Calculated properties

HSE06 run on cubic Y2O3, migration of the F interstitial, path: the lowest for long-range travel, charge -1 (remark: not checked against measurements) finished: migration energy = 1.89 eV
transition-state theory on r2SCAN+rVV10 run on bare Ru(0001) slab, reaction Ru(tmm)(CO)3 → Ru(tmm)(CO)2* + CO* (Ru(tmm)(CO)3 = tricarbonyl(trimethylenemethane)ruthenium) at a full inhibitor layer of pyridine (bound by pyridine → pyridine*; 2.5 per nm²), 1.57 nm² cell, gas at 10 Pa (remark: not checked against measurements; from a constrained structure, not a true saddle; the inhibitors move aside, over an unknown barrier; the top may be a constrained point on the way into the layer; with estimated vibrations) finished: log10 of the net rate per site in s⁻¹ at 150 °C, ignoring competing reactions = -10.9, log10 of the net rate per site in s⁻¹ at 250 °C, ignoring competing reactions = -9.1, log10 of the net rate per site in s⁻¹ at 350 °C, ignoring competing reactions = -7.9
GGA-PBEsol run on polar Pca2₁ Hf0.5Zr0.5O2 with cation-site fractions of 3.12% In and 3.12% Ta, stress-free, one quasi-random Hf15Zr15InTaO64 cell, uniform polarization reversal through the tetragonal structure (remark: the same calculation in r2SCAN+rVV10 missed its lab check; real films switch at far lower fields) finished: intrinsic coercive field for forward switching, from the steepest slope of the energy path = 14.4 MV/cm, intrinsic coercive field from the maximum slope of the switching path, backward = 14.4 MV/cm
LAK on r2SCAN geometries run on amorphous In-Ga oxide (In:Ga = 1:1), O atom (neighbours In at 2.17 Å (which has 5 O), In at 2.20 Å (5 O), In at 2.31 Å (7 O), In at 2.33 Å (6 O); 3.06 Å from the defect) at an O vacancy (charge +1; the missing O was bonded to 3 In and 1 Ga; nearest metals In at 2.1 Å, In at 2.2 Å, In at 2.5 Å, Ga at 3.2 Å and Ga at 3.2 Å) (remark: a learned potential made the glass; this form is never the stable one in HSE06) finished: s-channel spin population in the atom's projector augmented-wave sphere = 0.005 electrons, p-electron spin moment of the atom within its PAW sphere = 0.035 electrons
harmonic transition-state theory on r2SCAN+rVV10//rev-vdW-DF2 run on reaction AlH(CH3)2Cl* + Cu* → Al(CH3)2Cl* + CuH* on Al-terminated θ-CuAl2(001) (remark: the same calculation in rev-vdW-DF2 missed its lab check on barriers; an adsorbate has partly split; the surface itself rearranges) finished: log10 of the forward rate coefficient in s⁻¹ per surface site at 200 °C, for unit coverages of the reactants = 8.9, log10 of the forward rate coefficient in s⁻¹ per surface site at 300 °C, for unit coverages of the reactants = 9.7, log10 of the forward rate coefficient in s⁻¹ per surface site at 400 °C, for unit coverages of the reactants = 10.2
r²SCAN run on wurtzite GaN with La on 16.7% of the cation sites, (0001) film at -3% biaxial strain, one quasi-random Ga40La8N48 cell (remark: not checked against measurements) finished: a-axis lattice constant = 3.222 angstrom, unit-cell edge c = 5.461 angstrom
TASK run on an O vacancy near the interface of HfO2/SiO2 on Si(110), 1.5 Å into the amorphous HfO2 from interface 2, the first interface of SiO2 with HfO2, at a site bonded to 3 Hf (remark: one site in one model; the same calculation in HSE06 missed its lab check) finished: (+1/0) charge transition level above the Si VBM = 0.69 eV
ωB97M-V//ωB97X-D3(BJ) run on the gas-phase ligand exchange Pt(MeCp)(CH3)3 + AlCl3 → Pt(CH3)3Cl + Al(MeCp)Cl2 (remark: not checked against measurements) finished: enthalpy change of the reaction at 298 K = 98.9 kJ mol⁻¹, Gibbs free energy of reaction at 100 °C and 1 bar = 89.7 kJ mol⁻¹, Gibbs free energy of reaction at 200 °C and 1 bar = 87.5 kJ mol⁻¹, Gibbs free energy of reaction at 300 °C and 1 bar = 85.3 kJ mol⁻¹, Gibbs free energy of reaction at 400 °C and 1 bar = 83.1 kJ mol⁻¹
r2SCAN+rVV10 run on amorphous SiO2 with 4.1 OH per 100 Å² of surface, tetrakis(dimethylamido)hafnium adsorbed on a full inhibitor layer of HCOOH (bound by HCOOH + OH* → CHO2* + H2O; 4.1 per nm²), less one molecule per cell,, 1.45 nm² cell (remark: not checked against measurements; one patch of a glass that a learned potential made; the slab has a lower form) finished: energy of molecular adsorption, with negative values meaning bound = -1.11 eV
RPBE ΔSCF on r2SCAN+rVV10 geometries run on W(110) (clean surface), surface W atom (bonded to 10 W, and to N, C and Mo of the adsorbate; 0.1 Å above the adsorbate-free surface's top heavy atom) beside reacted Mo(NMe2)4 (split into C8H22MoN4 (on W) and 2 × H (on W)), coverage 0.88 per nm² (remark: its lab check passed, but had no case like this; other products may be lower) finished: W 4f7/2 binding energy (referenced to the Fermi level, calibrated to one measured line) = 31.44 eV, ΔBE(W 4f7/2) vs. the substrate peak = 0.04 eV
r2SCAN+rVV10//rev-vdW-DF2 run on WOF(ads) → WF(ads) + O(ads) on Si-terminated tetragonal WSi2(112) (remark: the same calculation in rev-vdW-DF2 missed its lab check) finished: E_a from the adsorbed reactant = 1.40 eV
r²SCAN run on amorphous oxide with a metal composition of In:Ga:Zn = 1:2:1, O atom (bonded to 1 In, 1 Ga and 1 Zn; 3.64 Å from the defect) at interstitial H (charge -1; as a hydroxyl; nearest metals Ga at 2.4 Å, In at 2.5 Å, Ga at 2.8 Å, Ga at 2.9 Å and In at 3.0 Å) (remark: not checked against measurements; a learned potential made the glass; it may ionize in a larger cell; metals trap two of the electrons, and in HSE06 such forms are almost never as stable as charge +1; includes a lasting rearrangement of the glass; without the cell's charged background, about 0.2 eV higher per unit of positive charge; with the core hole its sign may differ) finished: initial-state oxygen 1s core-electron binding energy minus its mean value in the film without defects = -0.35 eV, O 1s binding energy shift without final-state effects, relative to the same atom in the absence of the defect = 0.17 eV
r²SCAN run on Si dangling bond (backed by two Si and one O) with P in place of the Si near the interface of Al2O3 on Si(001), 0.6 Å into the Si from interface 1, the upper (001) face of Si against Al2O3 (remark: one site in one model; the same calculation in HSE06 missed its lab check) finished: (0/-1) charge transition level above the Si VBM = 0.16 eV
r2SCAN+rVV10 run on Ga on Sn's site in free-standing monolayer 1T-SnSe2 (remark: not checked against measurements) finished: neutral formation energy referenced to solid Ga and α-Sn = 0.88 eV
optB88-vdW//rev-vdW-DF2 run on Al3Ta(110)-Al surface carrying an atomic F adlayer, 1.4 nm² cell (remark: not checked against measurements; the surface itself rearranges; may be far too high, as forms that rebuild the surface were set aside) finished: mean formation energy per adsorbate at 15.1 per nm², against F2(g) = -4.45 eV, mean formation energy per adsorbate at 18.6 per nm², against F2(g) = -4.37 eV, mean formation energy per adsorbate at 20.1 per nm², against F2(g) = -4.35 eV
HSE06 (partly with r2SCAN force constants) + T-matrix and Boltzmann transport run on ZnInGaO4 (space group R3m), F on O's site, ordered model, (1 Ga + 3 Zn)-coordinated O site, charge +1, no free-carrier scattering, 1e20 defects/cm³ (remark: the same calculation in r2SCAN missed its lab check on dopants that give free carriers; the defect's scattering is probably a little low; the real, disordered material conducts heat much less well) finished: ⟨τ_ph-def⁻¹⟩ at 0.5 THz (IFC perturbation only) = 0.016 ns⁻¹, ⟨τ_ph-def⁻¹⟩ at 1 THz (IFC perturbation only) = 0.32 ns⁻¹, ⟨τ_ph-def⁻¹⟩ at 1.5 THz (IFC perturbation only) = 2.9 ns⁻¹, ⟨τ_ph-def⁻¹⟩ at 2 THz (IFC perturbation only) = 37 ns⁻¹, ⟨τ_ph-def⁻¹⟩ at 3 THz (IFC perturbation only) = 37 ns⁻¹, ⟨τ_ph-def⁻¹⟩ at 4 THz (IFC perturbation only) = 38 ns⁻¹
ωB97M-V//ωB97X-D3(BJ) run on Mo(C6H6)2⁺ → Mo(C6H6)⁺ + C6H6 (gas phase) (remark: not checked against measurements) finished: 0 K dissociation energy = 3.94 eV
DD-RSH-CAM run on cubic SrTiO3 (space group Pm-3m), Cr on Ti's site (remark: less sure for a partly filled d or f shell; this method missed its lab check) finished: ε(+2/0) − E_v = 0.66 eV, E_c − ε(+2/0) = 3.61 eV, ε(0/−1) − E_v = 1.00 eV, E_c − ε(0/−1) = 3.27 eV
r2SCAN-D4/SMD//B3LYP-D4 run on the aqueous cleavage of the As-O bond of As(OH)2-OAs(OH)2 (a cluster model of the native oxide of a III-V compound of As) by H2O2 (keeping its O-O bond), 3 further explicit waters, etchant at 1 mol/L, direct path with no adduct (remark: this method missed its lab check) finished: Gibbs free energy of association of the separated reactants into the reactant complex at 25 °C = 6.0 kJ mol⁻¹, Gibbs energy of the transition state relative to the separated reactants (As-O forms, As-O breaks and H transfer, 25 °C) = 62.7 kJ/mol, Gibbs free energy of the product complex relative to the separated reactants at 25 °C = 12.9 kJ mol⁻¹
r2SCAN+rVV10//rev-vdW-DF2 run on formation of CH3* and SiF* from SiFCH3* on (10-11)-oriented hexagonal MoSi2 with a terminating Si layer (remark: not checked against measurements) finished: ΔE_r (each adsorbed species calculated separately) = -0.19 eV
ωB97M-V//ωB97X-D3(BJ) run on gaseous Zn(iPr-amd), name: (N,N'-diisopropylacetamidinato)zinc (remark: not checked against measurements) finished: adiabatic electron affinity = 1.00 eV
r2SCAN+rVV10 run on tetragonal (P42/nmc) HfO2 doped with 18.8 at.% Sn (cation basis), stress-free, one quasi-random Hf26Sn6O64 cell (remark: the tetragonal cell is distorted, and is tetragonal only on average) finished: ρ = 9.853 g/cm3, effective polar phonon wavenumber = 173 1/cm
r²SCAN run on TaN (space group P-6m2, hexagonal), WC-type structure, under a constant hydrostatic pressure of 4 GPa, in tension along [2-1-10], other stresses relaxed, stress and strain counted from the hydrostatic state finished: lateral strain ε_lat normal to the plane containing the load axis and [0001] at 15% longitudinal tensile strain = -4.1 %, lateral strain ε_lat normal to the plane containing the load axis and [0001] at 17.5% longitudinal tensile strain = -4.8 %, lateral strain ε_lat normal to the plane containing the load axis and [0001] at 20% longitudinal tensile strain = -5.6 %, lateral strain ε_lat normal to the plane containing the load axis and [0001] at 22.5% longitudinal tensile strain = -6.6 %, lateral strain ε_lat normal to the plane containing the load axis and [0001] at 25% longitudinal tensile strain = -7.8 %, lateral strain ε_lat normal to the plane containing the load axis and [0001] at 27.5% longitudinal tensile strain = -9.4 %
HSE06 run on wurtzite GaN, Na-on-Ga substitution (NaGa), charge 0, spin 1, about Cs symmetry, nucleus: N with 3 Ga at 1.94 to 1.96 Å and 1 Na at 2.25 Å, with the most spin, mean of 2 alike finished: ¹⁴N principal hyperfine coupling constant (smallest in magnitude) = -4.92 MHz, ¹⁴N A-tensor eigenvalue of intermediate magnitude = -5.04 MHz, principal ¹⁴N hyperfine coupling constant of largest magnitude = 49.7 MHz, core spin-polarisation contribution to the ¹⁴N Fermi contact term = -18.6 MHz